In the lab, CsVCl3 (P63/mmc) shows an ordered moment of 1.97 μB (CsNiCl3 type, for V). r2SCAN+U+rVV10 predicts that CsVCl3 in P63/mmc has a maximum local magnetic moment of 2.44 μB, a magnetisation μ0M of 0.00 T and an energy of the lowest non-ferromagnetic order relative to the ferromagnetic state of -120 meV per magnetic atom.

r2SCAN+U predicts that RbFeO8S2 in P2/m has a maximum local magnetic moment of 3.41 μB, a magnetisation μ0M of 0.00 T and an energy of the lowest non-ferromagnetic order relative to the ferromagnetic state of -4 meV per magnetic atom.

r2SCAN+U predicts that LiMn2O6As in P-1 has a maximum local magnetic moment of 3.27 μB, a magnetisation μ0M of 0.00 T and an energy of the lowest non-ferromagnetic order relative to the ferromagnetic state of -42 meV per magnetic atom.

r2SCAN+rVV10 predicts that RbFe2F6 in Fd-3m has a maximum local magnetic moment of 3.75 μB, a magnetisation μ0M of 0.00 T and an abs(P(EF)) of 0.0 %.

DFT-r2SCAN predicts that Zn2Mn2KAs3 in P4mm has a maximum local magnetic moment of 3.95 μB, a magnetisation μ0M of 0.00 T and an energy of the lowest non-ferromagnetic order relative to the ferromagnetic state of -411 meV per magnetic atom.

r2SCAN+U gives BaCo2(PO4)2 in P21/c a maximum local magnetic moment of 2.55 μB, a magnetisation μ0M of 0.00 T and an energy of the lowest non-ferromagnetic order relative to the ferromagnetic state of -6 meV per magnetic atom.

r2SCAN+U gives CoS2O7 in C2 a maximum local magnetic moment of 2.66 μB, a magnetisation μ0M of 0.00 T and an energy of the lowest non-ferromagnetic order relative to the ferromagnetic state of -3 meV per magnetic atom.

DFT-PBE predicts that GdLiCs2I6 in R-3m has a maximum local magnetic moment of 6.91 μB, a magnetisation μ0M of 0.18 T and an energy of the lowest non-ferromagnetic order relative to the ferromagnetic state of 0.0 meV per magnetic atom.